Calculated properties

[RPBE ΔSCF on r²SCAN+rVV10 geometries] pristine W(110), Cl atom (in Cl3MoO; bonded to Mo, and to W of the surface) of the adsorbed product of the step MoOCl4 → MoOCl3* + Cl*, coverage 0.88 per nm² (remark: not checked against measurements; not fully relaxed in its magnetic state; the product may have lower forms): Cl 2p3/2 BE shift (after adding the work function of the surface without adsorbates, reference: Cl attached to Mo in MoOCl4 vapor) = -2.27 eV
[r²SCAN+rVV10//rev-vdW-DF2] CH3C(O)CHC(CH2)O(a) → CH2C(O)CHC(CH2)O(a) + H(a) on the Pt(111) facet (remark: the same calculation in rev-vdW-DF2 missed its lab check): activation energy from the adsorbed reactant = 0.74 eV
[r²SCAN] lanthanum-doped AlN, hexagonal BN-like polymorph with planarity enforced, 4.17% cation-site doping, stress-free, one quasi-random Al46La2N48 cell (remark: not checked against measurements): a-axis lattice parameter = 3.329 Å, c = 4.254 Å
[HSE06 (partly with r²SCAN force constants) + T-matrix and Boltzmann transport] monoclinic hafnium oxide [#14], H_{i} defect, charge -1, no free-carrier scattering, 1e20 defects/cm³, 300 K, relaxation-time approximation (remark: the same calculation in r2SCAN missed its lab check on dopants that give free carriers; the defect's scattering is probably a little low; the host's anharmonic force constants fit less well than usual): phonon frequency at 50% cumulative lattice thermal conductivity = 2.2 THz, MFP below which phonons contribute 50% of the lattice thermal conductivity = 37 nm
[HSE] polar o-phase HfO2 with Ce replacing 12.5% of the cations plane by plane, in adjacent cation planes normal to its b axis, stress-free, Hf28Ce4O64 cell, single domain, axis 1 the long one and 3 along the polarization as counted from fluorite (remark: not checked against measurements): C44 = 89 GPa, C55 = 80 GPa, C66 = 118 GPa
[r²SCAN+rVV10] InMe3 adsorbed on TiN(111), with a full layer of NH in the places of the next N, coverage 1.08 per nm², intact (remark: not checked against measurements; an idealized termination): adsorption energy (negative if bound) = -0.74 eV
[rev-vdW-DF2//r²SCAN+rVV10] H-covered Ni(111) at a coverage of 28.9 H atoms/nm², starting from the clean surface, reaction H(g) → H(surface), 0.62 nm² cell (remark: r2SCAN+rVV10 missed its lab check; its electronic state is in doubt): mean differential reaction energy over the range from zero to this coverage = -2.74 eV
[r²SCAN] tetragonal BaTiO3 [P4mm], H on O's site, on the 1b site with 2 Ti neighbours at a mean 2.05 Å (remark: the perfect host is probably unstable at 0 K): Bader charge on H for defect charge state q = +1 = -0.65 e
[ωB97X-D3(BJ)] gaseous AlMe(dmae)⁺, singlet, cation of: (2-dimethylaminoethoxo)(methyl)aluminium: center-to-ligand Al-C separation = 1.908 Å, aluminum–oxygen distance = 1.688 Å, aluminum–nitrogen distance = 1.954 Å, angle between the Al–C and Al–N bonds = 125 deg, angle between the Al–C and Al–O bonds = 142 deg, angle between the Al–N and Al–O bonds = 94 deg
[r²SCAN+rVV10] hydrogenated amorphous silicon-carbon alloy (a-SiC:H) with 42 at.% H (model composition Si40C44H60), reaction Si-Si + HF → Si-F + H-Si of one molecule with one Si-Si bond, at one 2.4 Å bond picked as typical, with the attacked Si bonded to 1 H, 1 C and 2 Si, and the leaving Si to 3 C and 1 Si at angles of 89°, 111° and 119° to the bond, with the molecule beside it, before it reacts (remark: the glass is a bond-switching model): attacked silicon to leaving silicon distance = 2.41 Å, distance from the molecule-derived F to the attacked Si site = 4.40 Å, distance d(F–H) between the molecule's F and the H being transferred = 0.96 Å, distance between the leaving Si and the transferred H = 3.74 Å
[r²SCAN-D4//PBE0-D3(BJ)] gas-phase reaction Ru(allyl)2(CO)2 + NH3 → Ru(allyl)(NH2)(CO)2 + propene (remark: not checked against measurements): ΔH(298 K) of reaction = 73.2 kJ/mol
[ωB97X-D3(BJ)] gaseous Ir(C2H4), name: (ethylene)iridium: center-to-ligand Ir-C separation = 2.029 Å
[LAK on r²SCAN geometries] amorphous In-Ga-Zn-O (In:Ga:Zn = 4:2:3), Zn atom (neighbours O at 1.98, 2.01, 2.03 and 2.05 Å; nearest metal Zn at 3.14 Å; 2.38 Å from the defect) at interstitial H (charge +1; as a hydroxyl; nearest metals Zn at 2.3 Å, Zn at 2.4 Å, Zn at 2.4 Å, In at 2.5 Å and Ga at 3.0 Å) (remark: such values missed their lab check; a learned potential made the glass): zinc-67 quadrupolar coupling C_Q = -14.0 MHz, asymmetry parameter of the nuclear quadrupole interaction = 0.49
[HISS] wurtzite gallium nitride [#186], As_{N}–V_{Ga} pair, net spin 1 μB at charge 0 and 0 μB at charge -1 (remark: the same atoms are lower as another defect; it has rearranged away from the named sites; one vibration describes it poorly; one charge is never the lowest (negative U); such barriers missed their lab check, and real ones can be far lower): classical barrier to electron trapping by the defect in charge state 0, from configuration-coordinate curves = 0.29 eV, nonradiative electron capture barrier in the Marcus approximation, charge state 0 before capture = 0.06 eV
[r²SCAN+rVV10] non-crystalline SiO2 with 4.1 surface OH groups per square nanometer, reaction O-H* + Ru(cymene)(chd) → O-Ru(chd)(cymene·H)* (Ru(cymene)(chd) = (1,3-cyclohexadiene)(p-cymene)ruthenium), 1.45 nm² cell (remark: this method missed its lab check on barriers; a lower path may exist; one patch of a glass that a learned potential made; the reference surface relaxed to a lower form; the slab has a lower form): ETS − E(separated reactants) = 0.29 eV
[r²SCAN+rVV10] amorphous Si3N4 with surface densities of 4.3 NH2 and 4.3 NH per nm², reaction N-H* + AlEt3 → N-AlEt2* + C2H6 (AlEt3 = triethylaluminium), 1.16 nm² cell (remark: one patch of a glass that a learned potential made; the slab has a lower form): Bader partial charge on the reacting Al atom in the transition-state structure = 2.42 e, Bader partial charge on the reacting C atom in the transition-state structure = -0.57 e
[ωB97M(2)//PBE0-D3(BJ)] gas-phase reaction SiCl3(NEtMe) → SiCl2(NEtMe) + Cl: bond dissociation enthalpy (BDE) at 298 K = 464.0 kJ/mol
[HSE] 4H-silicon carbide, Ti_{Si}–V_{C} pair, on the hexagonal site of C and the quasi-cubic site of Si, net spin 1 μB at charge +1 and 0 μB at charge 0 (remark: the spin is unsure; such values missed their lab check): 0 K emission peak width (FWHM) for capture of a CBM electron by the +1 charge state = 0.38 eV, emission linewidth at 0 K for hole capture by the 0 charge state = 0.38 eV
[r²SCAN+rVV10] Si DB backed by three N atoms near the interface of Si3N4 with the polar faces of Al0.25Ga0.75N, 5.1 Å into the amorphous Si3N4 from interface 2, the N face, (000-1), of Al0.25Ga0.75N against Si3N4, total charge 0, reaction: Si-H + H′2 → Si-H′ + HH′ (remark: one path at one site in one model; the products have a lower arrangement; not checked against measurements): ΔE of the final state (reference: passivated site alone at q = 0 and free H2) = 2.07 eV
[r²SCAN with HSE06 band edges] Zn2SnO4 [P4122], Pb on Zn's site, on the 4c site with 4 O neighbours at a mean 1.99 Å (remark: a further charge may be stable): highest stable charge state = 2 e, lowest stable charge state = 0.00 e
[ωB97M-V//ωB97X-D3(BJ)] gas-phase ion-pair formation e⁻ + Cr(acac)2 → Cr(acac)⁺ + acac⁻ + e⁻, acac: acetylacetonato (remark: not checked against measurements): thermodynamic threshold (T = 0 K) = 8.23 eV
[HSE] interstitial hydrogen in amorphous indium zinc oxide (In:Zn = 1:2), 156-atom sample no. 5 (remark: a learned potential made the glass; not checked against measurements; the RPA puts such levels lower in energy): Ec − E(+1/-1) between the ground-state sites of the two charge states (q = -1: hydride only) = -1.18 eV
[DD-r²SCAN] InGaZnO4 [P2/m], Hg on Ga's site, with its cations ordered, in its lowest form at each charge (remark: not checked against measurements): lowest principal value of the defect elastic dipole, q = -1, Fermi energy at the valence-band maximum (expansion positive) = 12.0 eV, middle eigenvalue of the elastic dipole tensor, charge state -1, EF at the valence band maximum (positive for lattice expansion) = 15.0 eV, largest principal value of the elastic dipole tensor in charge state -1 with the Fermi level at the VBM (positive for lattice expansion) = 18.3 eV
[r²SCAN+rVV10] Ir on Nb(100) in pseudomorphic registry, 2 monolayers: work function Φ = 4.82 eV, shortest adlayer–Nb(substrate) interatomic distance, first adlayer = 2.75 Å, mean Bader charge per first-layer atom = -0.66 e, surface-layer spin moment per atom, magnitude, from Hirshfeld analysis = 0.10 μB, d-band center (εd) of the topmost layer relative to EF = -2.06 eV